Calculated properties

Task: estimate the r²SCAN result for a neutral vacant Ni site (VNi) (next to 8 Ni and 4 Pd) in Ni6PdW in #123 (pure-element reservoirs, 32-atom supercell) (remark: doubtful: the reference from which the result counts may be unsound).
Answer: defect formation energy 1.24 eV

Q: What does MACE-MPA-0 (machine-learned potential) give for neutral interstitial Ar (Ar_i) in BiMgK in #129 (pure-element reservoirs, 24-atom supercell)?
A: The defect formation energy is 0.53 eV.

Task: estimate the r²SCAN result for the neutral S self-interstitial (S_i) in Cd6SSe2Te3 in #25 (pure-element reservoirs, 24-atom supercell).
Answer: defect formation energy 0.82 eV

Task: estimate the WC result for the neutral Cd self-interstitial (Cd_i) in Cd5MgTe6 in #115 (pure-element reservoirs, 24-atom supercell) (remark: doubtful: it includes the strain energy of another functional's geometry).
Answer: defect formation energy 1.32 eV

Task: estimate the PBEsol result for neutral Se on the Cr site (SeCr) in CrAsSe in #29 (pure-element reservoirs, 24-atom supercell).
Answer: defect formation energy 1.20 eV

Q: What does r2SCAN+D3(BJ) give for a neutral vacant Zr site (VZr) in ordered Hf0.5Zr0.5SeTe in #164 (pure-element reservoirs, 48-atom supercell) (remark: doubtful: the cell, or its vacuum, may be too small for this result)?
A: The defect formation energy is 5.43 eV.

Q: What does optPBE-vdW give for neutral Ga on the In site (GaIn) in ordered In0.4Ga0.6N in #44 (pure-element reservoirs, 30-atom supercell) (remark: doubtful: it includes the strain energy of another functional's geometry)?
A: The defect formation energy is -1.43 eV.

Q: What does HSE06 give for a neutral Ga-on-Al antisite (10-fold site) in Ca2Ga2Al5 in P4/mmm (36-atom cell, from the pure elements) (remark: doubtful: it includes the strain energy of another functional's geometry)?
A: The defect formation energy is -0.09 eV.

Q: What does HSE06 give for a neutral vacant La site (VLa) (next to 3 N and 3 O) in La6CN2O3 in #12 (pure-element reservoirs, 36-atom supercell) (remark: doubtful: it includes the strain energy of another functional's geometry)?
A: The defect formation energy is 2.61 eV.

Task: estimate the LDA result for a neutral vacant Sr site (VSr) in RuSr2LiO6 in #225 (pure-element reservoirs, 40-atom supercell) (remark: doubtful: it includes the strain energy of another functional's geometry).
Answer: defect formation energy 9.05 eV

Task: estimate the r2SCAN+D3(BJ) result for a neutral Nb vacancy (9-fold site) in Nb3Te2 in I4/mmm (25-atom cell, Te-rich).
Answer: defect formation energy 1.44 eV

Task: estimate the HSE06 result for a neutral vacant O site (Va_O) (site 1 of 5) in VY3O7 in #20 (pure-element reservoirs, 44-atom supercell).
Answer: defect formation energy 4.13 eV